At the HSE06 hybrid DFT level, rhombohedral KTlI₂ [R-3m] (at 2 GPa) shows a calculated energy band gap of 3.7 eV.
At the SevenNet-0 (machine-learned potential) level, monoclinic In₂AlF₆ [C2/m] shows an incompressibility of 38 GPa.